Calculated properties

| Crystal | Symmetry | System | Functional | Remark | Result |
|---|---|---|---|---|---|
| exchange reaction GeH4(g) + Al(CH3)3(g) → GeH3CH3(g) + AlH(CH3)2(g) | - | - | transition-state theory with Eckart tunneling on PBE0-D3(BJ)//ωB97X-D3(BJ) | not checked against measurements | log10 k at 100 °C (high-pressure limit, k in cm³ molecule⁻¹ s⁻¹) -28.2; log10 k at 200 °C (high-pressure limit, k in cm³ molecule⁻¹ s⁻¹) -25.0; log10 k at 300 °C (high-pressure limit, k in cm³ molecule⁻¹ s⁻¹) -22.9; log10 k at 400 °C (high-pressure limit, k in cm³ molecule⁻¹ s⁻¹) -21.4 |
| (-111) surface of hydroxylated monoclinic HfO2, 2.3 bridging and 2.3 terminal OH/nm² | - | etch step HF(g) → F (on 1 Hf) + H (on 1 O) (HF splitting its H-F bond, starting over Hf and O), 1.31 nm² cell | rev-vdW-DF2//r2SCAN+rVV10 | not checked against measurements | reaction energy ΔEr from the isolated reactants to the product -1.57 eV |
| α-quartz SiO2 | #154 | hafnium-vacancy pair (Hf_Si–V_O), net spin 0 μB at charge 0 and 1 μB at charge -1 | r2SCAN + one-dimensional multiphonon theory with HSE06 coupling | the same atoms are lower as another defect; such values missed their lab check badly, and real capture can be far faster | σn (direct multiphonon, 300 K, q = 0) 7.4e-16 cm² |
| reaction Pt(MeCp)(CH3)3* + H* → Pt(MeCp)(CH3)2* + CH4* on Si-terminated PtSi(011) (axes b < a < c) | - | - | RPBE//rev-vdW-DF2 | - | barrier height from the separately adsorbed reactants 1.12 eV |
| the reaction SiH2F2* → SiHF2* + H* on Ir(111) | - | - | harmonic transition-state theory on rev-vdW-DF2 | this method missed its lab check on barriers; it probably has a faster way to split; no saddle, as the path falls straight to the products; a reactant or product has no intact minimum | log10 kb (s⁻¹ per site, unit coverages) at 300 °C 7.8 |
| gas-phase electron-impact dissociative ionization IrO2I2 + e⁻ → I⁺ + IrO2I + 2e⁻ | - | - | B2GP-PLYP-D3(BJ)//ωB97X-D3(BJ) | not checked against measurements; includes a large, rough spin-orbit shift; spin-contaminated | thermochemical reaction threshold ΔE(0 K) 10.55 eV |
| a Si dangling bond (backed by three O) near the interface of SiO2 on Si0.75Ge0.25(001) strained to Si | - | 3.6 Å into the amorphous SiO2 from interface 2, total charge 0, reaction: Si-Cl + H2O → Si-OH + HCl | r2SCAN+rVV10 | one path at one site in one model; not checked against measurements | ΔETS relative to a lone neutral passivated DB and H2O gas 0.79 eV; E_final − [E(isolated neutral passivated site) + E(H2O, gas)] -0.52 eV |
| the reaction BHOC(CF3)(CHC(CF3)(O))* → BOC(CF3)(CHC(CF3)(O))* + H* on Rh(211) | - | - | harmonic transition-state theory on r2SCAN+rVV10//rev-vdW-DF2 | the same calculation in rev-vdW-DF2 missed its lab check on barriers; the slab's lower magnetic state isn't used | log10(k1/s⁻¹), forward step, T = 200 °C 12.1; log10(k1/s⁻¹), forward step, T = 300 °C 12.3; log10(k1/s⁻¹), forward step, T = 400 °C 12.4; log10 kb (s⁻¹ per site, unit coverages) at 300 °C 4.6 |